Simulation summary

HSE gives cobalt monogermanide(001) surface [Pnma, no. 62] (6.0 Å slab) an E_vac − EF of 4.6 eV.
GGA-PBEsol predicts that a (101̄1)-oriented film of Ta-Mo compound Ta₆Mo (thickness ≈ 8 Å, indexed as {653} in the underlying cubic cell, Nb substituted for the outermost Ta) has an E_vac − EF of 4.0 eV.
GGA-PBEsol predicts that the (110) surface of SrCd2 [Imma] (8.5 Å film) has an E_vac − EF of 3.1 eV.
SOGGA predicts that diiron silicide(112̄0) surface [P3̄m1, no. 164] (7.8 Å slab) has an E_vac − EF of 4.9 eV.
r2SCAN+SOC predicts that the (11-20) surface of AgCu6 [R-3] (3.4 Å film) has an E_vac − EF of 4.6 eV.
r2SCAN+SOC gives the (001) surface of tantalum aluminum oxide (Ta₂AlO₆) [P4₂/mnm, no. 136] (13.4 Å slab) an E_vac − EF of 4.8 eV.
HSE gives a (101̄0)-oriented film of Be-Re compound Be₂Re (around 11 angstroms thick, outermost beryllium swapped out for hafnium) an E_vac − EF of 3.7 eV.
r²SCAN predicts that the (0001) surface of Ti2Pd2Sn [R-3m] (9.5 Å film) has an E_vac − EF of 3.7 eV.
rVV10 gives L21 InPd₂Sc(110) surface (6.9 Å slab) an E_vac − EF of 4.4 eV.
r²SCAN gives the (100) surface of lanthanum nickel telluride (La₅NiTe₂) [Pbam, no. 55] (8.1 Å slab) an E_vac − EF of 2.8 eV.
r²SCAN predicts that ordered Hf₀.₈Ti₀.₂N(001) surface [I4/m, no. 87] (6.7 Å slab) has an E_vac − EF of 2.1 eV.
TASK gives a (0001)-oriented film of iridium (thickness: approx. 13 Å) an E_vac − EF of 5.2 eV.